Compound, System, Method, Electron work function [eV]
CrSn2, "thin film exposing the (0001) face, ~10 Å thick, outermost Cr replaced by W", PBE, 4.25